{"formula": "4H-SiC", "sg": "P63mc", "case": "V on Si's site, 4H polytype, quasi-cubic (k) Si site, charge +1", "xc": "HSE06 (partly with r2SCAN force constants) + T-matrix", "remark": "not checked against measurements; the defect's scattering is probably a little low; a charged defect's resonance can depend on the cell's size; from a small supercell, whose images affect the defect strongly", "lowest frequency of resonant phonon scattering, identified from phase shifts, sharp or broad [THz]": 7.0}